According to r2SCAN, a freestanding sheet of tungsten disulphide (WS₂) (lattice parameters set to WSe₂ values) (remark: without LO-TO splitting) has a highest Γ-point phonon frequency of 414 cm⁻¹.
According to HSE06, Ti₂SnO₆ (space group C222, orthorhombic) has a theoretical energy gap of 5.23 eV.
According to PBE, ordered Ba₀.₅Ca₀.₅ZrO₃ (space group Imm2, orthorhombic) has a ΔHf of -3.29 eV atom⁻¹.
According to r2SCAN+rVV10, Sr₂TiNbO₆ (space group I4/m, tetragonal) (remark: doubtful: it includes the strain energy of another functional's geometry) has a ΔHf of -3.41 eV atom⁻¹.
At the PBE level, TiNb₃Ru₄ (space group P4/mmm, tetragonal) (-3.6% equibiaxial strain in (001)) shows a cell volume per atom of 15.5 A^3/atom.
At the PBEsol level, Al₃PAs₂ (space group P3m1, trigonal) (+2.4% equibiaxial strain in (0001)) (remark: without LO-TO splitting) shows a highest Γ-point phonon frequency of 418 cm⁻¹.
According to PW91, BiSb3Pb4O14 (space group R-3m) has a harmonic mean of the directional hole effective masses of 4.000 m_e.
According to PBEsol, MnCoPt₆ (space group P4/mmm, tetragonal) (+2.25% shear deformation between [001] and [100]) has a total magnetic moment per atom of 0.91 μB per atom.
At the PBE level, CuGaF₄ (space group Cmmm, orthorhombic) (lattice parameters set to CuInF₄ values) shows a total magnetic moment per atom of 0.01 μB per atom.
At the PET-OMat-S (machine-learned potential) level, Mn₃CuAs₂ (space group P4mm, tetragonal) (ε = +3.6% along [110], all other strain components zero) shows an energy relative to the unstrained structure of 9.887 meV per atom and a uniaxial stress σ (positive in tension) of 5.937 GPa.
According to PBE+D3(BJ), HfSSe (space group P2/m, monoclinic) (-3% equibiaxial strain in (100)) (remark: without LO-TO splitting) has a highest Γ-point phonon frequency of 322 cm⁻¹.
At the PET-OMat-S (machine-learned potential) level, ordered Ge₀.₁₂₅Si₀.₈₇₅ (space group Amm2, orthorhombic) shows a B0 of 84 GPa.
At the MACE-MPA-0+D3(BJ) (machine-learned potential) level, MoSSe (space group P3̄m1, trigonal) (-1.5% equibiaxial strain in (0001)) shows a lowest q = 0 optical phonon frequency ν_opt (minus sign if imaginary) of 19.00 cm⁻¹.
At the r2SCAN+rVV10 level, red mercury(II) iodide (-2.4% equibiaxial strain in (001)) shows a theoretical energy gap of 1.43 eV. Experiment gives unstrained HgI2 (tetragonal, P42/nmc) a band gap of 2.13 eV (298 K).
According to PBE, Ta₄NbVC₂N₄ (space group P3m1, trigonal) has a ΔHf of -0.85 eV atom⁻¹.
According to PBE, Ba₂Sb₂O₅ (space group P2₁/c, monoclinic) has a crystallographic density Dx of 5.970 g/cm3, an average distance from each atom to its closest neighbor of 2.147 Å, a lattice parameter a of 7.318 Å, a unit-cell edge length b of 7.594 Å, a c-axis length of 6.022 Å and an angle β between the conventional lattice vectors a and c of 96.02 degrees.
At the PET-OMat-S (machine-learned potential) level, ordered RbCdCl₁.₅I₁.₅ (space group P4̄m2, tetragonal) (remark: without LO-TO splitting) shows a highest Γ-point phonon frequency of 228 cm⁻¹.
At the MACE-MPA-0 (machine-learned potential) level, MgCdSn2O6 (space group R3) shows a VRH shear modulus G of 56.48 GPa, an E_VRH of 148.6 GPa, an elastic stiffness coefficient c11 of 258.5 GPa, an elastic stiffness coefficient c12 of 120.7 GPa, an elastic stiffness coefficient c13 of 75.40 GPa and an elastic stiffness coefficient c33 of 181.8 GPa.
At the PBEsol level, YLuO3 (space group P3m1) (+0.8% uniaxial strain along [0001]) shows a static dielectric constant of 19.3.
At the SevenNet-l3i5 (machine-learned potential) level, MoCr₃ (space group Cmmm, orthorhombic) (uniaxial [010] strain of +2%) shows an energy relative to the unstrained structure of 2.733 meV per atom and a uniaxial stress σ (positive in tension) of 3.502 GPa.
At the PBE level, SrCaRu2O6 (space group I-42m) (-1.5% biaxial strain in the (100) plane) shows an electronic density of states near the Fermi level (within about 0.2 eV) of 0.542 states/eV per atom, a spin polarization near the Fermi level of -34.30 %, a largest local magnetic moment (spin contribution) of 1.252 μ_B, an energy relative to the unstrained structure of 5.123 meV per atom and a mean in-plane stress σ∥ (positive = tensile) of -4.142 GPa.
At the optB88-vdW level, ordered W₀.₇₅Mo₀.₂₅S₁.₅Te₀.₅ (space group Pm, monoclinic) (+1.5% equibiaxial strain in (001)) shows a theoretical energy gap of 0.58 eV.
At the PBE+D3 level, orthorhombic Tl2201 (space group Cmce, orthorhombic) shows an electronic density of states near the Fermi level (within about 0.4 eV) of 0.151 states/eV per atom.
According to rev-vdW-DF2, HfNbCN (space group P3m1) has an electronic density of states near the Fermi level (within about 0.2 eV) of 0.165 states/eV per atom and an average electron speed at the Fermi level of 4.874 10⁵ m/s.
At the HSE06@PBE level, tetragonal rutile stannic oxide (-0.8% equibiaxial strain in (001)) shows a theoretical energy gap of 2.94 eV. When unstrained SnO2 (P42/mnm) is measured, the band gap is 3.6 eV (bulk).
According to PBEsol, La2MnAlS6 (space group P4/mmm) has a cell volume per atom of 19.4 A^3/atom.
According to MACE-MPA-0 (machine-learned potential), Sn2GeSiO8 (space group Pmmm) (remark: without LO-TO splitting) has a highest Γ-point phonon frequency of 855 cm⁻¹.
At the rVV10 level, VFeP₂S₆ (space group C2, monoclinic) shows a min. Fe–1NN distance of 2.417 Å and a maximum first-shell bond length around iron of 2.691 Å.
According to PBEsol, Th₃Tl₅ (space group Cmcm, orthorhombic) (+1% equibiaxial strain in (001)) has a cell volume per atom of 27.8 A^3/atom.
According to PBEsol, Mn2STe (space group Pm) has a total magnetic moment per atom of 0.00 μB per atom.
According to rev-vdW-DF2, SnHfMoSe₆ (space group P3m1, trigonal) has a cell volume per atom of 23.7 A^3/atom.
At the LDA level, Mn₂CrCo (space group Pmm2, orthorhombic) shows an electronic density of states near the Fermi level (within about 0.2 eV) of 1.223 states/eV per atom and an average electron speed at the Fermi level of 2.681 10⁵ m/s.